Computed values

With DFT-LDA, we obtain for indium gallium aluminum nitride (In3GaAlN5) in R3m a m_e* of 0.08 m_e.
With GGA-PBEsol, we obtain for Cu4BiAs3S4 in Pm (+1.6% biaxial (001) strain at constant perpendicular cell length) a strain energy of 4.653 meV per atom and a mean in-plane stress σ_∥ (positive = tensile) of 2.410 GPa.
Calculations on TiOF2 in P4/mmm with GGA-PBE yield an average volume per atom of 14.3 Å^3/atom.
With DFT-LDA, we obtain for TiSiC2 in P3m1 (-1% (0001) biaxial strain) a softest optical mode frequency at q = 0 (negative if unstable) of 198.3 1/cm.
Calculations on Mg3Mn3Al7 intermetallic in P63/mmc with GGA-PBE yield a maximum site-projected spin moment of 1.870 μB.
With r²SCAN, we obtain for lanthanum yttrium platinum silicide (LaYPt4Si4) in Cmmm ([100] axis strained uniaxially by -1%) a near-Fermi-level density of states (DOS, window half-width ≈ 0.2 eV) of 0.347 states/eV per atom, a strain energy of 0.393 meV per atom and a uniaxial stress (tension positive) of -0.607 GPa.
Calculations on EuFe2PAs in I4mm with SevenNet-0 (machine-learned potential) yield a shear modulus (VRH average) of 28.39 GPa, a Hill-averaged Young's modulus of 74.79 GPa, an elastic constant C11 of 150.7 GPa, an elastic constant C12 of 62.70 GPa, an elastic constant C13 of 51.83 GPa and an elastic constant C33 of 60.30 GPa.
With r²SCAN, we obtain for scandium silver cobalt fluoride (ScAg2CoF7) in Imma a maximum site-projected spin moment of 2.760 μB.
With GGA-PBEsol, we obtain for In2Ga3AlAs6 in P3m1 (remark: doubtful) an elastic constant C44 of 30.36 GPa, a Hill-averaged Poisson ratio of 0.304, a calculated Vickers hardness (empirical relation) of 4.331 GPa, a polycrystalline longitudinal elastic wave velocity v_l of 4.441 km s⁻¹, a polycrystalline shear wave velocity of 2.357 km s⁻¹ and a Debye temperature (elastic) of 269.9 K.
Calculations on GaBPAs in R3m with MACE-MPA-0 (machine-learned potential) yield a compression modulus of 89 GPa.
Calculations on AlPt2 in I4/mmm with PBE+SOC yield a near-Fermi-level density of states (DOS, window half-width ≈ 0.2 eV) of 0.382 states/eV per atom.
With DFT-LDA, we obtain for WS2 in P63/mmc a m_e* of 0.47 m_e.